Simulation summary

## ordered Ge0.2Si0.8 (C2/m), boron-for-silicon substitution (site 2 of 4), substituted fraction x = 1/24
GFN1-xTB (tight binding) results
computed widest gap near the Fermi level: 0.438 eV
computed gap between filled and empty levels: 0.000 eV
experiment: Ge0.2Si0.8 (alloy, amorphous): optical gap 1.62 eV (film, hydrogenated (a-Si1-xGex:H), glow discharge)

## CaLa2RuO6 (R-3)
DFT (PBE) results
largest spin moment on one atom: 1.459 μB

## SnSSe (P21/m), two-dimensional structure, 2-layer stack
DFT-LDA results
ionization potential: 6.29 eV

## Mg5CdO6 (C2/m)
MACE-MPA-0 (machine-learned potential) results
energy of formation: -2.51 eV per atom